Computed values

r2SCAN+SOC gives Sn substituting for In in In₃Hf₁₀Sb₃ (P6̄2m) (substitution level 1/6) (remark: doubtful: it includes the strain energy of another functional's geometry) a ΔE_sub of -0.44 eV.

AM05 gives Hf substituting for Y in YCuSe2 (P21/c) (1 in 8) (remark: doubtful: it includes the strain energy of another functional's geometry) a ΔE_sub of 2.49 eV.

HSE06 hybrid DFT gives Ir substituting for Co in Ga₅CoU (P4/mmm) (substitution level 1/4) a ΔE_sub of -1.75 eV.

DFT (PBEsol) gives Mg substituting for Ni in In₃Ni₂ (P3̄m1) (substitution level 1/12) a ΔE_sub of 0.84 eV.